First-principles data

## 4H-SiC (P63mc), Sn on C's site, 4H polytype, hexagonal (h) C site, charge +2
r2SCAN meta-GGA results
remark: rough, as its electronic state depends on the k-points
distance from Sn to Si (the 4th nearest Si): 2.42 Å
stretching force constant between Sn and Si (the 4th nearest Si): 8.2 eV/Å²